## CoAsTe (P2_1/c, no. 14)
r2SCAN results
ε″ (interband, 3 eV): 24
ε″ (interband, 5 eV): 9.6